Computed values

CaLuO4B (Pnma, orthorhombic); r2SCAN shifted to the HSE06 gap; n(0): 1.76; high-frequency dielectric constant ε∞: 3.11; n(589 nm): 1.78; birefringence in the long-wavelength limit: 0.030; refractive-index anisotropy at 589 nm: 0.031; Abbe value: 60
BeLuTlF6 (P2_1/m, monoclinic); r²SCAN; a-axis hole effective mass: 1.9 m₀; hole mass along the b-axis: 2.3 m₀; hole effective mass perpendicular to the ab plane: 34 m₀
ZnVSiO5 (P-1); r2SCAN+U; principal EFG component Vzz at the Zn site: -7.01 ×10²¹ V/m²; EFG asymmetry (Zn): 0.71; Zn quadrupolar coupling constant CQ (absolute value): 20.7 MHz; highest zero-field quadrupole resonance frequency of the Zn nuclei: 5.74 MHz; principal EFG component Vzz at the Si site: 1.29 ×10²¹ V/m²; EFG asymmetry (Si): 0.69
In3Cu8Zr (R3m, rhombohedral); r²SCAN; electron occupation of the 5p subshell per indium atom: 2.6; occupied In 5p band center relative to the Fermi level: -3.91 eV
ZnAuAgMn (F-43m, cubic); r²SCAN; wavelength of the reflectance dip: 420 nm; R at the reflectance dip: 32 %
Rh3Ni (P4/mmm, tetragonal); r²SCAN; average Bader volume of Ni: 10.6 Å³; average Bader volume of Rh: 13.9 Å³
Y6PtSe4 (Cmcm); r²SCAN; electronic density of states at the Fermi level N(EF): 0.41 per eV per atom
TiZr2 (Cmcm, orthorhombic); r²SCAN; ρ × λ (worst axis): 34.7 ×10⁻¹⁶ Ω m²
Ba6TeSe3Cl2 (C2/m, monoclinic); r2SCAN+rVV10; Drude plasma frequency: 3.11 eV; root mean square (RMS) electron velocity on the Fermi surface: 6.37 ×10⁵ m/s; resistivity–mean free path product (ρλ): 33.2 ×10⁻¹⁶ Ω m²; min. plasma freq.: 2.92 eV; Drude plasma energy (maximum over directions): 3.20 eV; resistivity–mean free path product along the best axis: 31.7 ×10⁻¹⁶ Ω m²
Ba2ZnIn7 (P-4m2); r²SCAN; width of the energy range where the principal components of Re ε differ in sign: 0.00 eV; average interband dielectric loss factor ε″ over the 800–2500 nm band: 25
Sn4Ga3 (C2/m, monoclinic); r²SCAN; 450 nm reflectance: 92 %; 550 nm reflectance: 91 %; 633 nm reflectance: 91 %; 650 nm reflectance: 91 %
PdNiLi2H6 (Fm-3m, cubic); r²SCAN; principal EFG component Vzz at the Li site: 0.00 ×10²¹ V/m²; principal EFG component Vzz at the Ni site: 0.00 ×10²¹ V/m²; principal EFG component Vzz at the Pd site: 0.00 ×10²¹ V/m²; principal EFG component Vzz at the H site: 1.20 ×10²¹ V/m²; EFG asymmetry (H): 0.00; H quadrupolar coupling constant CQ (absolute value): 0.083 MHz
AlIr2TaLa (I-4m2, tetragonal); r²SCAN; average Bader charge of La: 1.57 e; average Bader charge of Ta: 1.26 e; average Bader charge of Ir: -2.35 e; average Bader charge of Al: 1.88 e
Nb2P (Pmma); r²SCAN; electronic density of states at the Fermi level N(EF): 0.41 per eV per atom
AlFeCu2O4 (P-3m1, trigonal); r2SCAN+U; ab-plane effective electron mass: 1.9 m₀
Rh3Co (Imm2, orthorhombic); r²SCAN; average Bader volume of Co: 10.4 Å³; average Bader volume of Rh: 14.2 Å³